{"compound": "CuAl2Se4", "space_group": "P-42m", "system": "P dopant on a Se site, sublattice concentration 1/16", "method": "r2SCAN", "electronic density of states near the Fermi level (within about 0.4 eV) [states/eV per atom]": 0.441}
{"compound": "La3Li3Bi2Sb2", "space_group": "I-4", "method": "MACE-MPA-0 (machine-learned potential)", "incompressibility [GPa]": 40}
{"compound": "CaNbO4(110) surface", "space_group": "P-1", "system": "3.7 Å thick film", "method": "r2SCAN", "E_vac − E_CBM [eV]": 2.99}
{"compound": "TaOI2", "space_group": "C2/m", "system": "2D slab, layer count 2", "method": "mTASK", "E_vac − E_CBM [eV]": 3.57}
{"compound": "GaAl3N3P", "space_group": "Amm2", "system": "neutral Al-on-Ga antisite, 64-atom cell, from the pure elements", "method": "r2SCAN+D3(BJ)", "remark": "doubtful: it includes the strain energy of another functional's geometry", "energy of formation [eV]": -1.15}
{"compound": "Bi3Te4", "system": "2D slab", "method": "WC", "remark": "doubtful", "electronic density of states near the Fermi level (within about 0.4 eV) [states/eV per atom]": 0.424}
{"compound": "Na2LaSbTe4", "space_group": "P2/m", "method": "r2SCAN", "Debye temperature from elastic constants [K]": 188.6}
{"compound": "BeZnTe2", "space_group": "Cm", "system": "(010) surface, 10.3 Å film", "method": "MACE-MPA-0 (machine-learned potential)", "E_surf [J m⁻²]": 0.25}
{"compound": "CoPt2Pd2", "space_group": "I4/mmm", "method": "EAM (force field)", "Hill-averaged shear modulus G_H [GPa]": 62.26, "E_VRH [GPa]": 171.9, "C11 [GPa]": 354.3, "C12 [GPa]": 176.2, "C13 [GPa]": 213.3, "C33 [GPa]": 261.0}
{"compound": "H3OBr", "system": "2D slab", "method": "HISS", "calculated largest energy gap near the Fermi level [eV]": 6.890, "calculated gap between the highest occupied and lowest unoccupied levels [eV]": 6.890}
{"compound": "ordered Ta0.5Nb0.5I3Br", "space_group": "C2", "method": "r2SCAN+D3(BJ)", "remark": "doubtful", "direction-averaged hole mass m_h (harmonic mean) [mₑ]": 0.751}
{"compound": "ordered Sb2S0.5Te2.5", "space_group": "Cm", "method": "r2SCAN+D3(BJ)", "remark": "doubtful: the gap is so narrow that the bands may be inverted", "electron band mass [mₑ]": 0.17}
{"compound": "In6PSb5(100) surface", "space_group": "C2/m", "system": "12.9 Å thick film", "method": "PBEsol", "E_surf [J m⁻²]": 0.48}
{"compound": "MnCo2CuN", "space_group": "P2/m", "system": "Ni dopant on a Cu site, sublattice concentration 1/6", "method": "PBEsol", "electronic density of states near the Fermi level (within about 0.4 eV) [states/eV per atom]": 0.950, "DOS spin polarization near E_F [%]": -21.48, "total spin moment m_s of the cell [Bohr magnetons]": 26.84, "maximum spin magnetic moment on a single atom [Bohr magnetons]": 2.169}
{"compound": "Sc4Rh5In(101) surface", "space_group": "P4/mmm", "system": "12.6 Å thick film", "method": "vdW-DF2", "calculated E_g [eV]": 0.00}
{"compound": "Hf3Zn2In", "system": "slab cut parallel to the (101) plane, ~12 Å thick ({301} of the parent tetragonal lattice), outermost Zn replaced by Ag", "method": "HSEsol", "electronic density of states near the Fermi level (within about 0.2 eV) [states/eV per atom]": 0.738}
{"compound": "MnPd14Ag", "space_group": "P4/mmm", "system": "neutral Ag-on-Pd antisite (site 2 of 5), 32-atom cell, from the pure elements", "method": "r2SCAN+rVV10", "remark": "doubtful: it includes the strain energy of another functional's geometry", "energy of formation [eV]": -0.22}
{"compound": "NaCd4As3(11-20) surface", "space_group": "R-3m", "system": "8.9 Å thick film", "method": "HSE06", "remark": "doubtful: it includes the strain energy of another functional's geometry", "E_surf [J m⁻²]": 0.47}
{"compound": "Rb2NaHgF6(100) surface", "space_group": "I4/m", "system": "9.2 Å thick film", "method": "HSE06", "E_vac − E_F [eV]": 7.96}
{"compound": "Mg2TiGa", "space_group": "P4/mmm", "system": "Ta dopant on a Ti site, sublattice concentration 1/8", "method": "PBEsol", "energy of substitution [eV]": 0.80}
{"compound": "Mg2Sc2Ag3(0001) surface", "space_group": "R-3m", "system": "7.1 Å thick film", "method": "HSE06", "calculated E_g [eV]": 0.00}
{"compound": "Ti3Nb2Ru5(110) surface", "space_group": "P2/m", "system": "8.4 Å thick film", "method": "PBEsol", "electronic density of states near the Fermi level (within about 0.2 eV) [states/eV per atom]": 0.734}
{"compound": "Ca3Ag3As2Sb", "space_group": "P31m", "system": "neutral missing Ca atom, periodic cell with 27 atoms", "method": "HSE06", "calculated gap between the highest occupied and lowest unoccupied levels [eV]": 0.000}
{"compound": "Cs2NiBr5(100) surface", "space_group": "I4mm", "system": "11.3 Å thick film", "method": "HSE06", "magnetic moment per atom [μ_B/atom]": 0.12}